Calculated properties

| crystal | space group | system | theory | Bader charge of the Er atom (defect charge +1) [e] | Bader charge of the Er atom (defect charge -1) [e] |
|---|---|---|---|---|---|
| rhombohedral BaTiO3 | R3m | Er on Ti's site | DFT-r2SCAN | 2.14 | 2.13 |